Calculated properties

Compound	Space group	Method	Remark	Second-order elastic constant C44 [GPa]	Second-order elastic constant C55 [GPa]	Second-order elastic constant C66 [GPa]
orthorhombic AuLaBaSeS2	Cmcm	r2SCAN+rVV10	elastically unstable	-11.6	25.2	38.5